Cu5Be2In(001) slab (P4/mmm)
functional: learned potential, on a structure that it relaxed and DFT didn't
adsorption energy of Cl by a learned potential, which relaxed the structure: -1.28 eV
adsorption energy of OH by a learned potential, which relaxed the structure: -0.06 eV
adsorption energy of Cl less that of OH by a learned potential, which relaxed the structure: -1.22 eV